Task: estimate the r2SCAN result for YAlCO in P63mc.
Answer: electronic permittivity by r2SCAN 6.73